According to PBE+D3(BJ), a sheet of SnGeS4 (space group P2/m) (2 layers) has a hole mass (harmonic mean over directions) of 0.507 m_e.